{"compound": "the reaction MoCl4* + B* → MoCl3* + BCl* on Mo(110)", "method": "rev-vdW-DF2", "remark": "this method missed its lab check; further bonds break past the saddle", "activation barrier from the separately adsorbed reactants [eV]": 0.99}
{"compound": "reaction Ru(Me-amd)2(CO)2* + O* → Ru(CH3NC(CH3)NCH2)(Me-amd)(CO)2* + OH* on Ru(10-11)", "system": "Me-amd: N,N'-dimethylacetamidinate", "method": "r2SCAN+rVV10//rev-vdW-DF2", "remark": "the same calculation in rev-vdW-DF2 missed its lab check; a lower path, on which other bonds change too, may exist", "activation barrier from the separately adsorbed reactants [eV]": 1.47}